First-principles data

- ordered Ga0.5Al0.5As0.875Sb0.125 (#6), Al-site Zn (site 3 of 4), 1 in 8: DFT (PBEsol) a-axis lattice constant 7.047 Å, length of lattice vector b 4.008 Å, c-axis length 13.45 Å, average distance from the dopant site to its 4 nearest neighbors 2.436 Å, ΔV/V (per-atom volumes) -0.429 %
- PdCoOS (R3m), F substituting for O, 1 in 7: DFT (PBEsol) a-axis lattice constant 3.018 Å, c-axis length 19.20 Å, average distance from the dopant site to its 4 nearest neighbors 2.108 Å, ΔV/V (per-atom volumes) 0.673 %